When InGa2NAs2 (space group Imm2) (+2.25% shear strain between [100] and [001]) is calculated with r2SCAN+SOC, the density of states within about 0.2 eV of the Fermi energy is 0.042 states/eV per atom, the energy difference ΔE with respect to the unstrained lattice is 1.787 meV per atom and the τ is 1.273 GPa. When AgAuSe6Sr2Y2 (space group Amm2, #38) is calculated with WC (remark: doubtful: it includes the strain energy of another functional's geometry), the formation enthalpy is -1.52 eV per atom.